Calculated properties

BN (space group F-43m), Mn substituting for B (Mn(B)), charge +1, spin 1/2, about D2d symmetry, nucleus: B with 4 N at 1.55 to 1.57 Å, 4.44 Å from the atom with the most spin, mean of 4 alike | PBEsol on HSE06 geometries (remark: not a gapped ground state in this method) | isotropic ¹¹B hyperfine coupling constant 0.28 MHz | dipolar hyperfine coupling T of ¹¹B (A∥ = a_iso + 2T) 0.28 MHz | ¹¹B nuclear quadrupole coupling eQV_zz/h -0.16 MHz | N↑ − N↓ in the atom's Voronoi cell 0.000 electrons
zinc-blende GaAs, vacancy-B pair (V(Ga)–B(Ga)), charge -2, spin 1/2, about Cs symmetry, nucleus: B with 4 As at 2.13 to 2.16 Å, part of the defect, 2.13 Å from the atom with the most spin | HSE06 (remark: in a test radical the isotropic part was over 25% off the all-electron value) | isotropic ¹¹B hyperfine coupling constant -8.57 MHz | dipolar hyperfine coupling T of ¹¹B (A∥ = a_iso + 2T) 1.33 MHz
4H-SiC (space group P63mc), Al on Si's site next to B on C's site, 4H polytype, charge +1, spin 1/2, on the hexagonal site of Si and the quasi-cubic site of C, about Cs symmetry, nucleus: B with 3 Si at 1.93 to 1.96 Å and 1 Al at 2.38 Å, part of the defect and with the most spin | r2SCAN on HSE06 geometries (remark: this charge is never the stable one; probably depends on the cell's size; a mean over unlike nuclei or directions; in a test radical the isotropic part was over 25% off the all-electron value) | isotropic ¹¹B hyperfine coupling constant 14.2 MHz | dipolar hyperfine coupling T of ¹¹B (A∥ = a_iso + 2T) 11.0 MHz
sinoite (Si2N2O), O-B pair (O(N)–B(Si)), charge +1, spin 1/2, about C1 symmetry, nucleus: B with 1 O at 1.35 Å and 2 N at 1.44 to 1.55 Å, part of the defect, 1.55 Å from the atom with the most spin | r2SCAN on HSE06 geometries (remark: in a test radical the isotropic part was over 25% off the all-electron value) | isotropic ¹¹B hyperfine coupling constant -21.5 MHz | dipolar hyperfine coupling T of ¹¹B (A∥ = a_iso + 2T) 2.28 MHz
cubic diamond (C), S-B pair (S(C)–B(C)), charge 0, spin 1/2, about Cs symmetry, nucleus: B with 3 C at 1.55 to 1.56 Å and 1 S at 1.72 Å, part of the defect, 1.72 Å from the atom with the most spin | r2SCAN on HSE06 geometries (remark: in a test radical the isotropic part was over 25% off the all-electron value) | isotropic ¹¹B hyperfine coupling constant -8.91 MHz | dipolar hyperfine coupling T of ¹¹B (A∥ = a_iso + 2T) 0.67 MHz
w-AlN, Be-B pair (Be(Al)–B(Al)), charge 0, spin 1/2, about C1 symmetry, nucleus: B with 4 N at 1.60 to 1.67 Å, part of the defect, 1.6 Å from the atom with the most spin | HSE06 (remark: in a test radical the isotropic part was over 25% off the all-electron value) | isotropic ¹¹B hyperfine coupling constant -22.7 MHz | dipolar hyperfine coupling T of ¹¹B (A∥ = a_iso + 2T) 2.56 MHz
alpha-quartz SiO2 (space group P3221), Zr-B pair (Zr(Si)–B(Si)), charge 0, spin 1/2, about C1 symmetry, nucleus: B with 4 O at 1.40 to 1.49 Å, part of the defect, 1.48 Å from the atom with the most spin | r2SCAN on HSE06 geometries (remark: in a test radical the isotropic part was over 25% off the all-electron value) | isotropic ¹¹B hyperfine coupling constant -22.1 MHz | dipolar hyperfine coupling T of ¹¹B (A∥ = a_iso + 2T) -2.66 MHz